Within HSE06 ΔSCF on r2SCAN geometries, a C interstitial defect in AlN (charge +2, atom: N with 1 C at 1.19 Å and 3 Al at 2.09 Å, 1.2 Å from the defect) (remark: such values missed their lab check) is found to have a ΔBE(N 1s) vs. defect-free bulk of 4.82 eV.

crystalline InGaZnO₄ (R3m) containing 7.7×10²⁰ cm⁻³ of substitutional Be on 6.25% of the Zn positions (periodically doped crystal, Ga and Zn segregated by layer, neutral dopants, cell held at the pristine r2SCAN size and shape, no spin-orbit interaction) was studied in TASK on r2SCAN geometries (remark: not checked against measurements), where its ratio of doped to pristine conduction band velocity where E_F would lie with one electron per dopant, corrected for the array's zone folding equals 0.99, its unfolded conduction-band spectral weight at the Fermi level expected for one electron per dopant equals 99 %, its Be character of the CB (at E_F for 1 e⁻ per dopant) equals 0.1 % and its site-projected conduction-band weight (replaced atom, before doping, at the level reached with one electron per dopant) equals 0.5 %.

Within LDA on r2SCAN+rVV10 geometries, a P4mm PbTiO₃(001) slab between two SrO-terminated SrRuO₃(001) electrodes held at the same potential (17 cation planes thick, ending in TiO2, cubic perovskite SrRuO3 strained to fit the film, abrupt single-domain model, with Hf in place of all the outermost cations at its top interface) (remark: not checked against measurements) is found to have a ΔE (P_up state minus P_down state) of 0.40 J/m².

Interstitial F in zinc-blende AlAs [F-43m] (in the lowest form on its migration path) was studied in hybrid DFT (HSE06) (remark: not checked against measurements), where its relaxation volume in charge state -1 with the Fermi level at the valence band maximum equals 4.7 Å^3 and its defect relaxation volume in charge state -1 at E_F = E_CBM equals 8.0 Å^3.

The band of the antisymmetric Si-H stretch of SiH3 bonded to Si (one mode per cell) at the reacting site after the step Si2H6(g) → Si2H5* + H* (at two bonded surface atoms (bare Ge and bare Ge)) on Si(110) covered with hydrogen except at the reacting site (lateral cell size 1.3 nm²) was studied in DFT-PBEsol (remark: the product may have lower forms), where its harmonic frequency equals 2158 cm^-1.

Within r2SCAN+rVV10, CoCp2 adsorbed on 4H-SiC(0001), with one OH on each top Si atom (undissociated, 1.02 molecules/nm²) (remark: the gap nearly closes, so it's sensitive to the cell and method; an idealized termination) is found to have a net atoms-in-molecules (Bader) charge on the adsorbate of 0.02 e, a vacuum level shift upon adsorption of -0.07 eV and an adsorbate magnetic moment, Hirshfeld spin analysis, magnitude of 0.99 μB.

an antiparallel HfSe₂ homobilayer with an interlayer registry midway between AbC AcB and AbC BaC (biaxially strained by +2%, stacking written from the bottom layer up, anion sites capitalized) was studied in DFT (LDA) (remark: not checked against measurements), where its total energy relative to the AbC AcB stacking equals 12.57 meV per unit cell and its d_int (distance between the layers' facing atomic planes) equals 3.075 angstrom.

The reaction [C2H5O]* + HfCl4 → Cl* + [C2H5O]HfCl3 at a full inhibitor layer of ethanol (bound by EtOH → C2H5O* + ½ H2; 5.9 per nm²) on bare (110) face of molybdenum (10 Pa gas pressure, 1.54 nm² cell) was studied in transition-state theory on optB88-vdW//r2SCAN+rVV10 (remark: not checked against measurements; the separated products may be too high; with estimated vibrations), where its 250 °C desorption rate constant of the gaseous product, as log10(k/s⁻¹) equals 12.5.

the gas-phase dissociative ionization e⁻ + ZnMe2(OMe2) → ZnMe2⁺ + Me2O + 2 e⁻ was studied in PBE0-D3(BJ)//ωB97X-D3(BJ) (remark: not checked against measurements), where its E_th (thermochemical, 0 K) equals 9.02 eV.

The F-C pair (F_O–C_Si) in low quartz (SiO₂) (charge +1, atom: C with 3 O at 1.28 to 1.29 Å, part of the defect) was studied in HSE06 ΔSCF on r2SCAN geometries (remark: such values missed their lab check), where its C 1s core-level binding energy shift relative to substitutional C on the Si site in charge state 0 equals 1.38 eV.

Within PBE0-D3(BJ)/SMD//B3LYP-D4, the aqueous cleavage of the Al-N bond of [Al(OH)3-NH2]⁻ (a cluster model of AlN in an alkali) by F⁻ (pathway with the entering group first bound to the metal, at 1 M etchant with 3 more explicit waters) (remark: this method missed its lab check; continuum solvation is poor at so high a charge; includes the metal's uptake of water; the metal may hold too few waters) is found to have a relative Gibbs energy of the pre-reactive complex (25 °C, separated reactants as zero) of -8.3 kJ mol⁻¹, a G(TS1) − G(separated reactants) for Al–F formation at 25 °C of 39.5 kJ mol⁻¹, a relative Gibbs energy ΔG of the intermediate (bond uncleaved, incoming non-water group bound to the metal, 25 °C, separated reactants as zero) of -5.1 kJ mol⁻¹, a relative free energy of TS2 at 25 °C (Al-N cleavage, separated reactants taken as zero) of 6.3 kJ mol⁻¹ and a ΔG(separated reactants → product complex) at 25 °C of -11.4 kJ mol⁻¹.

Within DFT (r2SCAN), a Zn atom (neighbours O at 1.88, 1.92, 1.98 and 2.11 Å; nearest metal Zn at 3.00 Å) in a-InGaZnO₄ (cooling rate 270 K/ps) (non-defective cell, melt-quench realization 7) (remark: not checked against measurements; a learned potential made the glass) is found to have an initial-state Zn 1s binding energy relative to the average for zinc in the defect-free film of 0.03 eV.

the process CH₃C(O)OOH + GeF(OH)₂(SiH₃) → CH₃COOH + GeF(OH)₂(OSiH₃) in the aqueous phase (non-ionized species at 1 mol·L⁻¹ in pure water, solvent not modeled explicitly) was studied in ωB97M-V/SMD//B3LYP-D4 (remark: checked against only a few measurements), where its reaction free energy at 25 °C equals -434.4 kJ mol⁻¹ and its electronic energy change of the reaction equals -438.1 kJ mol⁻¹.

Within PBE0-D3(BJ)/SMD//B3LYP-D4, Si–O bond cleavage in SiF₃-OB(OH)₂ (a borosilicate glass cluster model) by H₃PO₄ in aqueous solution (with 3 extra explicit water molecules and 1 M etchant, via an associative route) (remark: this method missed its lab check; the change with temperature is unreliable; rough, as its top isn't a saddle) is found to have a log10 of the pseudo-first-order Eyring rate constant per bond in s⁻¹ at 80 °C and 1 mol/L etchant of 6.5 and a log10 of the pseudo-first-order Eyring rate constant per bond in s⁻¹ at 160 °C and 1 mol/L etchant of 5.6.

An O atom (bonded to 4 In; 2.96 Å from the defect) at an O vacancy (charge 0; the missing O was bonded to 3 In and 1 Zn; nearest metals In at 1.7 Å, In at 1.9 Å, Zn at 2.2 Å, In at 2.7 Å and In at 3.5 Å) in amorphous mixed oxide of indium, gallium and zinc in the atomic proportions 5:1:3 was studied in HSE06 on r2SCAN geometries (remark: such values missed their lab check; a learned potential made the glass), where its C_Q(¹⁷O) equals 2.73 MHz.

SiCl₃* → SiCl₂* + Cl* on W(110) was studied in harmonic transition-state theory on rev-vdW-DF2 (remark: this method missed its lab check on barriers), where its base-10 logarithm of the forward reaction rate constant in s⁻¹ at 200 °C equals 11.6, its base-10 logarithm of the forward reaction rate constant in s⁻¹ at 300 °C equals 11.8, its base-10 logarithm of the forward reaction rate constant in s⁻¹ at 400 °C equals 11.9 and its log10 of the backward rate constant in site⁻¹ s⁻¹ at 300 °C and unit coverages equals 4.6.